Simulation summary

According to ωB97X-D3(BJ), the gas-phase protolysis Ni(CH2CHCH2)Cp + PH3 → Ni(CH2CHCH2)(PH2) + CpH has a Ni-P bond length in the first product (bond formed by the reaction) of 2.14 angstrom, a BO_Mayer(Ni–P) of the new bond in product 1 of 1.01, a charge on Ni in the first product from Hirshfeld population analysis of 0.11 e, a H–C internuclear separation for the new bond in the second-listed product of 1.11 angstrom and a Mayer bond order (MBO) of the newly formed H–C bond in the second product of 0.92.